Formula & Symmetry & Case & Method & Remark & Result \\
\hline
hexagonal La2O3 & P-3m1 & Y on La's site next to Y on La's site, charge +1, spin 1/2, about Cs symmetry, nucleus: La with 7 O at 2.35 to 2.74 Å, 4.76 Å from the atom with the most spin & DD-PBE0 on HSE06 geometries & the isotropic part lacks core polarization & isotropic HFCC for lanthanum-139 8.86 MHz; b(¹³⁹La) (A∥ = a_iso + 2b) 4.73 MHz \\
individual Ti atom on the (110) surface of Al & - & - & RPBE & the same calculation in r2SCAN+rVV10 missed its lab check on barriers; the adatom is metastable, as it's lower once it enters or rearranges the surface & adatom migration barrier for hopping in the second most favorable direction 1.587 eV; adatom–surface atom exchange barrier, Eex 0.129 eV \\